Ba4FeRe2O12 (C2/m)
functional: PBE+U
lattice constant a: 9.956 Å
cell length b: 5.819 Å
unit-cell edge length c: 9.982 Å
lattice angle β of the conventional cell: 109.9 degrees

Ti2ZnN (P63/mmc), +2% biaxial strain in the (0001) plane
functional: DFT-r2SCAN
lattice constant a: 3.069 Å
unit-cell edge length c: 13.19 Å
mass density: 5.409 g/cm^3
mean nearest-neighbour distance: 2.272 Å
shortest N nearest-neighbour distance: 2.091 Å
longest center-to-vertex distance in the N coordination polyhedron: 2.091 Å

TiPtGa (P6_3/mmc)
functional: DFT-PBEsol
atomic volume: 14.9 Å³/atom

Fe3Co3Ni (I4mm), -1.2% biaxial strain in the (110) plane
functional: DFT-PBEsol
D(E) averaged from about 0.2 eV below to about 0.2 eV above E_F: 1.002 states/eV per atom
electron spin polarization in an energy window around E_F: -40.40 %
largest local spin magnetic moment μ_spin: 2.473 μ_B
strain-induced change in total energy: 1.983 meV atom⁻¹
average in-plane stress (tensile positive): -2.472 GPa